4H-SiC, C(Si)-F(i)
functional: r²SCAN
remark: the host may rearrange around C_Si–F_i(+1); the host may rearrange around C_Si–F_i(0); C_Si–F_i can rearrange into a lower defect
metastable (0/+1) charge transition level above the VBM: 1.44 eV

wurtzite AlN (P6_3mc, No. 186), Ge(Al)
functional: HSE
metastable (0/+1) charge transition level above the VBM: 5.24 eV
metastable (0/+1) charge transition level below the CBM: 0.36 eV
metastable (−1/0) charge transition level above the VBM: 4.30 eV
metastable (−1/0) charge transition level below the CBM: 1.30 eV

HfZrO4 (Pc, No. 7), Sr(Hf)-W(Hf), an ordered alloy
functional: HSE
remark: some electrons of Sr_Hf–W_Hf(-5) may be the host's own; Sr_Hf–W_Hf(-5) may not be converged
metastable (−5/−4) charge transition level above the VBM: 5.14 eV
metastable (−5/−4) charge transition level below the CBM: 0.44 eV

baddeleyite-type HfO2, Nb(Hf)-N(i)
functional: HSE
remark: Nb_Hf–N_i can rearrange into a lower defect
metastable (+1/+2) charge transition level above the VBM: 2.32 eV
metastable (+1/+2) charge transition level below the CBM: 3.36 eV
metastable (0/+1) charge transition level above the VBM: 2.10 eV
metastable (0/+1) charge transition level below the CBM: 3.58 eV
metastable (−1/0) charge transition level above the VBM: 4.05 eV
metastable (−1/0) charge transition level below the CBM: 1.64 eV

monoclinic ZrO2, Mg(Zr)-Sr(Zr)
functional: HSE
remark: the host may rearrange around Mg_Zr–Sr_Zr(-2)
metastable (−2/−1) charge transition level above the VBM: 1.10 eV
metastable (−2/−1) charge transition level below the CBM: 4.11 eV
metastable (−3/−2) charge transition level above the VBM: 2.34 eV
metastable (−3/−2) charge transition level below the CBM: 2.86 eV

beta-Si3N4 (P63/m), O on N's site
functional: r²SCAN
remark: the host may rearrange around O_N(-1)
metastable (−1/0) charge transition level above the VBM: 3.21 eV

InGaZnO4 (P2/m), Al on Ga's site next to a vacancy of In, an ordered alloy
functional: r²SCAN
remark: the host may rearrange around Al_Ga–v_In(0); Al_Ga–v_In can rearrange into a lower defect
metastable (−1/0) charge transition level above the VBM: 0.13 eV

zincblende GaAs, O(As)-V(As)
functional: r²SCAN
remark: the host may rearrange around O_As–v_As(+2); O_As–v_As can rearrange into a lower defect
metastable (+1/+2) charge transition level above the VBM: 0.21 eV